1. substitutional Ru on the Al sublattice at the Σ9 (221)/[1-10] STGB in CsCl-type RuAl, most stable site, one antisite atom per 0.80 nm²: r2SCAN meta-GGA nearest-neighbor Ru-Ru separation around the Ru antisite 2.42 angstrom, nearest-neighbor Ru-Al distance from the antisite atom 2.74 angstrom, Bader charge on the Ru antisite atom -0.71 e, Hirshfeld magnetic moment of the Ru antisite 0.00 μB, volume of the Voronoi cell centred on the Ru antisite atom 12.9 Å^3